Simulation summary

rhombohedral Al₄Ir₃(0001) (R3̄m) (film thickness 6.7 Å) was studied in r2SCAN+rVV10+SOC, where its E_vac − E_F equals 4.53 eV. Within N12, a (10-10) film of Ni₂ZrSi (thickness t ≈ 10 Å (ordered-cell indices)) is found to have an E_vac − E_F of 3.28 eV. Within LDA, a P-for-Se substitution (P_Se) in a sheet of WNb₂S₄Se₂ (1 in every 8 substituted) (remark: doubtful) is found to have an E_vac − E_F of 6.18 eV. The (100) surface of TaIr2Cu (I4/mmm) (4.0 Å film) was studied in r2SCAN, where its E_vac − E_F equals 5.06 eV.